DFT results

With rev-vdW-DF2//r2SCAN+rVV10, we obtain for the etch step (*Ge)2SiCl2 + Cl2(g) → (*Ge)SiCl3 + *GeCl (Cl2 breaking the Si-Ge back bond; once the site has reacted with 1 Cl2; Ge in place of two of the site's Si neighbours) on dimer-reconstructed Si(100)-(2×1) surface with each dimer atom capped by one Cl (1.18 nm² surface cell) (remark: r2SCAN+rVV10 missed its lab check on barriers; a lower path may exist; includes the strain of a crowded layer) an activation barrier relative to the adsorbed state of 0.49 eV, a relative energy of the transition state, with the separated reactants as zero of 0.34 eV, an activation energy of the reverse reaction of 2.69 eV and an overall activation energy, taken as the largest climb from any state to a later one of 0.49 eV.
With PBEsol, we obtain for cobalt at the coincidence-lattice interface of molybdenum (110) with the oxygen-terminated (0001) face of α-quartz SiO2 (solute coverage 1 atom per 1.19 nm², 17:6 coincidence cell, 4.7° rotation, SiO2 strained -0.9% and -4.3%) (remark: the same calculation in r2SCAN missed its lab check; an idealized interface, with no sites tried inside the SiO2; the partner has distorted; the conductor would break within itself first; the fracture surfaces are metastable; the bare oxygen-rich face may have a lower form) a Rice-Wang embrittlement energy per solute atom, signed negative for embrittlers and positive for cohesion enhancers, solute ending up on the Mo fracture surface of -0.88 eV.
Calculations on a Ga atom (bonded to 4 O; 1.95 Å from the defect) at an O vacancy (charge +2; the missing O was bonded to 2 Ga and 1 Zn; nearest metals Ga at 1.9 Å, Ga at 2.0 Å, Zn at 2.7 Å, Zn at 2.8 Å and Zn at 3.2 Å) in melt-quenched amorphous InGaZnO4 (quench rate 3 K/ps) with LAK on r2SCAN geometries (remark: such values missed their lab check; a learned potential made the glass) yield a ⁷¹Ga quadrupole coupling C_Q (eQV_zz/h) of 16.9 MHz.
With DD-r2SCAN, we obtain for Fe_{La} in A-lanthana (ground-state configuration in each charge state) (remark: the supercell may bias an open shell's anisotropy; not checked against measurements) a minimum principal component of the elastic dipole tensor, charge state +1, Fermi level at the valence band maximum (positive for expansion) of -8.3 eV, an intermediate principal double-force moment of the defect (elastic dipole, positive = expansive), charge +1, Fermi level at the top of the valence band of -6.4 eV and a highest principal component of the elastic dipole tensor, P_max (charge state +1, Fermi level at the valence band maximum, positive for expansion of the host) of 1.8 eV.
With PBE0-D3(BJ)//ωB97X-D3(BJ), we obtain for the reaction BrCN(g) + e⁻ → CN⁻(g) + Br(g) (parent molecule: cyanogen bromide) (remark: not checked against measurements) a thermochemical onset at 0 K of 0.08 eV.
With RPBE, we obtain for the (21-31)-twin boundary in A3-structured Ru (remark: the same calculation in r2SCAN missed its lab check) a grain boundary formation energy of 1.805 J m⁻².
With r2SCAN, we obtain for beta-MgPd3 (remark: not checked against measurements) a square of the Drude plasma energy, (ħω_p)² of 36.9 eV².
Calculations on one Kr atom in amorphous sp²-bonded BN (at one cell's bottleneck, in a ring of 8 B and 8 N atoms, centred 2.02 Å from the nearest atom of the undisturbed glass, closest contact Kr to B 2.48 Å, at the transition state) with r2SCAN+rVV10 (remark: the glass is a bond-switching model) yield a Bader charge on Kr of 0.02 e, a largest single-atom displacement of the glass network of 0.51 Å and a glass strain energy of 1.17 eV.